Computed values

GaI3 (gallium(III) iodide) (P21/c); r²SCAN shifted to the HSE06 gap + spin-orbit coupling; refractive index in the long-wavelength limit: 2.13; ε_∞: 4.55; RI at 589 nm: 2.26; static electronic birefringence: 0.029; refractive-index anisotropy at 589 nm: 0.037; reciprocal dispersive power: 11
BrO2PbSb (Cmcm); r2SCAN; volume: 20.2 Å³ per atom
Al5HfIr6 (Immm); r2SCAN; ρ × λ (worst axis): 48.5 ×10⁻¹⁶ Ω m²
CuDySn (P63/mmc); r2SCAN; bulk modulus B_0: 82 GPa
F6FeRh (P-31c); r²SCAN+U; net magnetization: 0.61 T
SrAl2Si2 (P-3m1); r2SCAN; Drude plasma frequency: 1.19 eV; rms Fermi velocity ⟨v_F²⟩^(1/2): 3.88 ×10⁵ m/s; resistivity–mean free path product (ρλ): 143 ×10⁻¹⁶ Ω m²; minimum plasma frequency: 0.71 eV; largest intraband plasma frequency: 1.37 eV; ρ_0λ along the best axis: 113 ×10⁻¹⁶ Ω m²
Ca6NOSn2 (Fm-3m); r2SCAN; formation enthalpy: -1.40 eV atom⁻¹
Li3PuCl8 (R-3m); r²SCAN+rVV10; m_h (∥ ab): 13 mₑ; c-axis hole effective mass: 3.8 mₑ
W2Mo8Cr (C2/m); r2SCAN (remark: metallic, and in good metals electrons carry most of the heat); B/G ratio: 2.01; speed of longitudinal sound waves: 6.05 km s⁻¹; transverse acoustic velocity: 3.31 km s⁻¹; average speed of sound: 3.69 km s⁻¹; Debye characteristic temperature: 441 K; κ_L,min: 1.1 W/(m K)
Ag2Ca5Pt (Pbam); r2SCAN; number of electrons in occupied 5d states per Pt atom: 9.6; E_F-referenced center of mass of the occupied Pt 5d partial DOS: -3.18 eV; number of electrons in occupied 4d states per Ag atom: 9.9; E_F-referenced center of mass of the occupied Ag 4d partial DOS: -5.04 eV
Bi2K3Te6Y (C2/m); r²SCAN shifted to the HSE06 gap + spin-orbit coupling; n (E ∥ a, λ = 589 nm): 3.40; index of refraction for b-polarized light (589 nm): 3.47; refractive index along c* at a wavelength of 589 nm: 3.38
MgScGaS4 (Pnma); HSE06; theoretical energy gap: 2.86 eV
ErGa3Ru (Pm-3m); r2SCAN; CIE 1976 lightness: 78; redness (a*): -1; CIELAB b*: 3; CIELAB chroma C*: 4
Ca2InPt2Sn3 (Cm); r2SCAN; 400–700 nm absorption cross section per volume of a sphere in water in the small-particle limit: 16 μm²/μm³; 700–1350 nm absorption cross section per volume of a sphere in water in the small-particle limit: 6.7 μm²/μm³
C10H12O14Y2 (P-1); r²SCAN+rVV10; E(VB) − E(VB−1): 0.13 eV
Cu2RuSc3 (Cmmm), 99Ru Mössbauer spectrum; r2SCAN; Ru isomer shift relative to Ru metal: 0.08 mm/s; quadrupole coupling eQV_zz at the Ru site: 0.14 mm/s; electric field gradient V_zz at Ru: 1.75 ×10²¹ V/m²; EFG asymmetry (Ru): 0.26